Simulation summary

* bare TiN(100) slab, reaction [C4H7O2]* + Ru(EtCp)2 → EtCp* + [C4H7O2]Ru(EtCp)* (Ru(EtCp)2 = bis(ethylcyclopentadienyl)ruthenium) at a full inhibitor layer of butanoic acid (bound by nPrCOOH → C4H7O2* + ½ H2; 5.6 per nm²), less one molecule per cell,, supercell area 1.78 nm², p$_{gas}$ = 10 Pa: transition-state theory on r2SCAN+rVV10 (remark: not checked against measurements; a lower path may exist; from a constrained structure, not a true saddle; with estimated vibrations) E$_{a}$(from adsorbed state, 250 °C) in the Arrhenius rate law 5.58 eV, log10(ν / s⁻¹) of the reaction out of the adsorbed state at 250 °C 13.5, log10 k$_{fwd}$ (k$_{fwd}$ in s⁻¹, adsorbed reactant) at 250 °C -40.3, log10 of the reactive sticking probability at 250 °C -52.4
* bare Cu(100), reaction [C4H9S]* + HfCl4 → Cl* + [C4H9S]HfCl3 at a full inhibitor layer of butanethiol (bound by BuSH → C4H9S* + ½ H2; 5.9 per nm²), 1.01 nm² cell, gas at 10 Pa: transition-state theory on r2SCAN+rVV10 (remark: not checked against measurements; a higher saddle may lie on the way; from a constrained structure, not a true saddle; the true top may be higher; with estimated vibrations) E$_{a}$(from adsorbed state, 250 °C) in the Arrhenius rate law 2.06 eV, log10(ν / s⁻¹) of the reaction out of the adsorbed state at 250 °C 12.9, log10 k$_{fwd}$ (k$_{fwd}$ in s⁻¹, adsorbed reactant) at 250 °C -6.9, log10 of the reactive sticking probability at 250 °C -21.2